{"compound": "Zr5GeSb3 (10-10) surface", "space_group": "P6_3/mcm, no. 193", "method": "RPA, on RPBE's structures", "adsorption energy of CO in the RPA [eV]": -1.65}
{"compound": "Pd4AuCd3 (001) surface", "space_group": "Pmmm, no. 47", "system": "sites: 2", "method": "RPA, on RPBE's structures", "adsorption energy of CO in the RPA [eV]": -0.93}
{"compound": "CaNiGa6 (001) surface", "space_group": "P4/mmm, no. 123", "system": "sites: 1", "method": "RPA, on RPBE's structures", "remark": "relaxed again to a volume 8% larger than its try's", "adsorption energy of CO in the RPA [eV]": -0.26}
{"compound": "Ag2Zn2Al (20-1) surface", "space_group": "C2/c, no. 15", "method": "RPA, on RPBE's structures", "adsorption energy of CO in the RPA [eV]": 0.06}
{"compound": "Ni3In2Se2 shandite (0001) surface", "method": "RPA, on RPBE's structures", "adsorption energy of CO in the RPA [eV]": -0.32}
{"compound": "Mg2Rh3Si (010) surface", "space_group": "Cmmm, no. 65", "method": "RPA, on RPBE's structures", "adsorption energy of CO in the RPA [eV]": -1.65}
{"compound": "CaNi2Ge2 (001) surface", "space_group": "I4/mmm, no. 139", "method": "RPA, on RPBE's structures", "adsorption energy of CO in the RPA [eV]": -0.47}
{"compound": "Cu2Sb", "space_group": "P4/nmm", "system": "(001) surface", "method": "RPA, on RPBE's structures", "adsorption energy of CO in the RPA [eV]": -0.40}
{"compound": "Mg2Rh3In", "space_group": "P-3m1", "system": "(11-20) surface, sites: 2", "method": "RPA, on RPBE's structures", "adsorption energy of CO in the RPA [eV]": -1.78}
{"compound": "Hf2BiN (0001) surface", "space_group": "P6_3/mmc, no. 194", "system": "sites: 2", "method": "RPA, on RPBE's structures", "adsorption energy of CO in the RPA [eV]": -2.20}
{"compound": "ErNiIr (101) surface", "space_group": "Imma, no. 74", "method": "RPA, on RPBE's structures", "adsorption energy of CO in the RPA [eV]": -2.35}
{"compound": "Sm4PdCu3 (001) surface", "space_group": "Pmm2, no. 25", "system": "sites: 1", "method": "RPA, on RPBE's structures", "adsorption energy of CO in the RPA [eV]": -1.16}